When a Ba2Sn(310) slab (C2/m) is calculated with DFT-r2SCAN, the surface formation energy is 0.49 J/m^2.
We ran DFT-r2SCAN on the (100) surface of antiperovskite Ca3SnO (Pm-3m) (remark: may be polar) and found that its surface formation energy is 1.08 J/m^2.
When a Hf2O7Tb2(110) slab (Fd-3m) is calculated with DFT-r2SCAN, the surface formation energy is 1.47 J/m^2.
We ran DFT-r2SCAN on a β-GeTa3(210) slab (remark: perhaps lowered by a distortion) and found that its surface formation energy is 2.50 J/m^2.